Computed values

amorphous zirconium aluminum hafnium lanthanum oxynitride (Al/(Zr+Al+Hf+La) = 0.17, Hf/(Zr+Al+Hf+La) = 0.14, La/(Zr+Al+Hf+La) = 0.05, N/(N+O) = 0.38); r²SCAN with HSE06's shift (remark: a learned potential made the glass); theoretical Tauc gap 3.39 eV; RI at 633 nm 2.363
amorphous In18Sn14Te68; r²SCAN with HSE06's shift (remark: a learned potential made the glass; this method failed a lab check: Tauc gap, between like materials); theoretical Tauc gap 0.566 eV
amorphous Zr36Hf35Al29 oxide; r²SCAN with HSE06's shift (remark: a learned potential made the glass); theoretical Tauc gap 5.36 eV; RI at 633 nm 2.041
amorphous Al$_{0.41}$Hf$_{0.22}$Sc$_{0.21}$Si$_{0.16}$O$_{1.69}$; r²SCAN with HSE06's shift (remark: a learned potential made the glass); theoretical Tauc gap 5.88 eV; RI at 633 nm 1.824
amorphous Ge$_{0.37}$S$_{0.25}$As$_{0.22}$Te$_{0.16}$; r²SCAN with HSE06's shift (remark: a learned potential made the glass; this method failed a lab check: Tauc gap, between like materials); theoretical Tauc gap 0.779 eV
amorphous Sn$_{0.49}$Al$_{0.22}$W$_{0.19}$Zn$_{0.1}$O$_{1.98}$; r²SCAN with HSE06's shift (remark: a learned potential made the glass); theoretical Tauc gap 3.67 eV; RI at 633 nm 1.986
amorphous 64.3HfO2–14.9Ta2O5–16.7SiO2–4.2Y2O3 (mol%); r²SCAN with HSE06's shift (remark: a learned potential made the glass); theoretical Tauc gap 5.02 eV; RI at 633 nm 2.010
amorphous W$_{0.4}$Te$_{0.6}$O$_{2.4}$; r²SCAN with HSE06's shift (remark: a learned potential made the glass); theoretical Tauc gap 3.53 eV; RI at 633 nm 2.155